Q: What does DFT-PBE give for fluorite CaF2?
A: The frequency of the lowest Γ-point optical mode (negative values denote imaginary frequencies) is 227.7 cm^-1.